Within ωB97X-D3(BJ), the gas-phase protolysis SiI2(CH3)(N(CH3)2) + HI → SiI3N(CH3)2 + CH4 is found to have an interatomic distance R(Si-I) of the newly created bond in the first product of 2.41 Å, a MBO(Si–I) for the new bond in the first product of 1.18, a Hirshfeld atomic charge of silicon in product 1 of 0.25 e, a r_H–C (new bond in product 2) of 1.10 Å and a Mayer bond index for the H-C bond formed in the second product of 1.00.
Within ωB97X-D3(BJ), the saddle point for the gas-phase SiH2I2 + SiH(CH3)3 → SiH3I + SiI(CH3)3 ligand-exchange reaction (singlet reaction channel) is found to have a bond-breaking Si···I distance of 2.85 Å, a Mayer bond order of the scissile silicon–iodine bond of 0.53, a bond-breaking Si···H distance of 1.76 Å, a Mayer bond order of the scissile silicon–hydrogen bond of 0.32, a forming Si–H bond length of 1.52 Å and a Mayer's bond order for the nascent silicon-hydrogen bond of 0.59.